Formula; Space group; Case; Method; Remark; Result; observed
Bi2SSe2; R-3m; -; rVV10; -; average volume per atom 28.8 Å^3/atom; -
CaNiRuGe2; I-4m2; -; DFT (PBEsol); without LO-TO splitting; maximum zone-center phonon frequency (no LO-TO splitting) 294 cm⁻¹; -
TiAl3 intermetallic; Pmmm; -; r2SCAN meta-GGA; -; average volume per atom 16.0 Å^3/atom; -
cesium rubidium bromide CsRb2Br3; P-3m1; -; PET-MAD-S 1.6 (machine-learned potential); -; "c44 10.68 GPa; Poisson's ratio (Voigt–Reuss–Hill average) 0.261; polycrystalline longitudinal elastic wave velocity vl 2.463 km/s; transverse acoustic velocity vT in polycrystalline form 1.401 km/s; Debye characteristic temperature from elastic data 131.3 K"; -
monoclinic BaCO3; P21/m; -; r2SCAN meta-GGA; -; "average high-frequency dielectric constant 2.668; n∞ (orientational average) 1.633"; BaCO3 (witherite, Pnma): refractive index 1.6 (powder, pigment, direction-averaged)
Mg2AuIn intermetallic; Fm-3m; -; MACE-MPA-0 (machine-learned potential); -; lowest Γ-point phonon frequency excluding acoustic modes (imaginary reported as negative) 51.57 cm⁻¹; -
HgZn3Se2Te2; P3m1; -1.5% uniaxial strain along [11-20]; BLYP; -; "strain energy 0.968 meV/atom; uniaxial normal stress (compression negative) -0.683 GPa"; -
SrNiSn2Si; I4mm; -; HSE06 hybrid DFT; -; E_form -0.40 eV atom⁻¹; -
nickel carbide Ni3C; R-3c; +2% [11-20] uniaxial strain; HSE06 hybrid DFT; without LO-TO splitting; maximum zone-center phonon frequency (no LO-TO splitting) 701 cm⁻¹; -
titanium zinc germanide Ti2ZnGe3; Amm2; (100) in-plane biaxial strain of -1%; r2SCAN meta-GGA; -; "maximum distance from Ti to its first-shell neighbors 3.219 Å; out-of-plane strain normal to (100) 0.704 %"; -
ClIrTe; P3m1; -; rev-vdW-DF2; without LO-TO splitting; maximum zone-center phonon frequency (no LO-TO splitting) 230 cm⁻¹; -
potassium sodium indium chloride KNa2InCl6; R-3; -; PET-OMAD-S+D3(BJ) (machine-learned potential); -; "c44 13.74 GPa; Poisson's ratio (Voigt–Reuss–Hill average) 0.298; polycrystalline longitudinal elastic wave velocity vl 3.805 km/s; transverse acoustic velocity vT in polycrystalline form 2.041 km/s; Debye characteristic temperature from elastic data 227.7 K"; -
AlIn4P4Sb; Imm2; -; HSE06 hybrid DFT; doubtful: it includes the strain energy of another functional's geometry; enthalpy of mixing ΔH_mix from the Imm2 end members In4AlSb5 and In4AlP5 28.26 meV/atom; -
scandium tungsten boride ScW2B4; Immm; -; DFT (PBEsol); -; resistivity ρ at 300 K 16.1 μΩ-cm; -
palladium indium antimonide Pd9InSb2; P-3m1; -; DFT-LDA; -; average volume per atom 15.5 Å^3/atom; -
Mo2RuAg intermetallic; P4mm; -; r2SCAN meta-GGA; -; "ρλ perpendicular to the c-axis 10.98 10⁻¹⁶ Ω m²; ρλ product along [001] 16.25 10⁻¹⁶ Ω m²"; -
YZrInGa; P4mm; -; OFR2; -; E_form -0.50 eV atom⁻¹; -
tin hafnium oxide SnHfO3; R3m; (0001) in-plane biaxial strain of -4.5%; r2SCAN meta-GGA; -; "strain energy 57.51 meV/atom; mean in-plane normal stress in the tension-positive convention -14.56 GPa"; -
Mg7In intermetallic; P-6m2; -; r2SCAN meta-GGA; -; DOS near EF (about ±0.2 eV) 0.391 states/eV per atom; -
AgMg3Zn2; Amm2; -; MACE-MPA-0 (machine-learned potential); -; average volume per atom 18.3 Å^3/atom; -
lanthanum titanium nickel germanide LaTiNi2Ge2; P-3m1; -; DFT (PBEsol); -; E_form -0.79 eV atom⁻¹; -
cesium iridium selenide CsIrSe2; P63/mmc; -; SOGGA11; -; E_form -0.31 eV atom⁻¹; -
NbPt3 intermetallic; Pm-3m; -; r2SCAN meta-GGA; -; "DOS near EF (about ±0.2 eV) 1.284 states/eV per atom; mean Fermi velocity ⟨vF⟩ 2.540 10⁵ m/s"; -
Ag2Cu2TiS4; I-42m; -; HSE06 hybrid DFT; -; average volume per atom 20.3 Å^3/atom; -